The reaction O-SiH2(NHtBu)* + H2O → O-SiH2(OH)* + tBuNH2 (co-reactant's ligand exchange; following O-H* + SiH2(NHtBu)2 → O-SiH2(NHtBu)* + tBuNH2; the grafted Si is bonded to one O of the surface) on amorphous SiO2 with 4.1 OH per nm² (1.45 nm² cell) was studied in r2SCAN+rVV10 (remark: one patch of a glass that a learned potential made), where its lower bound on the imaginary vibrational wavenumber of the transition state equals 497 1/cm. The etch step (*Si)GeF3 + HF(g) + H2O(g) → *SiH + GeF4(g) + H2O(g) (HF breaking the last Ge-Si back bond, with H2O as the proton's relay) on Si(111) whose top-layer Si atoms each carry one H (1.15 nm² surface cell) was studied in r2SCAN+rVV10, where its lower bound on ν‡, the imaginary frequency at the saddle point equals 970 1/cm.